Calculated properties

Formula	Space group	System	Method	Surface energy [J/m²]
monoclinic LaRuSn (001)	No. 12	9.9 Å film	PET-OMAD-S (machine-learned potential)	0.7